We ran r²SCAN+rVV10 on the reaction [C6H6N]* + HfI4 → I* + [C6H6N]HfI3* at a full inhibitor layer of aniline (bound by aniline → C6H6N* + ½ H2; 2.7 per nm²) on clean W(110) (supercell area of 1.48 nm²) (remark: not checked against measurements) and found that its reaction energy from the separated reactants to the adsorbed products is -1.71 eV. When the reaction [C5H7O2]* + Ru(PhEt)(Et-chd) → [C5H7O2]Ru(PhEt)* + Et-chd (Ru(PhEt)(Et-chd) = (1-ethyl-1,4-cyclohexadiene)(ethylbenzene)ruthenium) at a full inhibitor layer of acetylacetone (enol) (bound by Hacac → C5H7O2* + ½ H2; 2.7 per nm²), less one molecule per cell, on clean Cu(111) (supercell area of 1.48 nm²) is calculated with r²SCAN+rVV10 (remark: not checked against measurements), the energy of the separated products relative to the separated reactants is -0.39 eV. When the reaction [C8H17O3P]H* + Hf(NMe2)4 → [C8H17O3P]Hf(NMe2)3* + HNMe2 (Hf(NMe2)4 = tetrakis(dimethylamido)hafnium) at a full inhibitor layer of octylphosphonic acid (bound by OctPO3H2 + OH* → PC8H17O3* + H* + H2O; 5.0 per nm²), less one molecule per cell, on amorphous HfO2 with 6.7 OH per 100 Å² of surface (1.19 nm² supercell, gas pressure 10 Pa) is calculated with transition-state theory on ωB97M-V//r²SCAN+rVV10 (remark: not checked against measurements; from a constrained structure, not a true saddle; one patch of a glass that a learned potential made; the final products' energy is unknown; the reference layer relaxed to a lower form; with estimated vibrations), the lg(r_net / s⁻¹) per site, competing pathways excluded, T = 150 °C is -48.8, the lg(r_net / s⁻¹) per site, competing pathways excluded, T = 250 °C is -40.9 and the lg(r_net / s⁻¹) per site, competing pathways excluded, T = 350 °C is -35.6. When the reaction HfCl4 → HfCl3* + Cl* at a full inhibitor layer of 1-hexene (bound by BuCHCH2 → C6H11* + ½ H2; 4.4 per nm²) on clean Ru(0001) (1.57 nm² supercell, gas pressure 10 Pa) is calculated with transition-state theory on optB88-vdW//r²SCAN+rVV10 (remark: not checked against measurements; from a constrained structure, not a true saddle; the inhibitors move aside, over an unknown barrier; the top may be a constrained point on the way into the layer; with estimated vibrations), the Arrhenius activation energy for reaction from the adsorbed state (250 °C) is 1.36 eV, the lg(k/s⁻¹) for the reaction starting from the adsorbed state, 250 °C is -0.7, the base-10 logarithm of the reverse rate coefficient in s⁻¹ at 250 °C is 3.6 and the log10 of the forward turnover frequency in s⁻¹ at 250 °C, neglecting the reverse reaction is -7.7.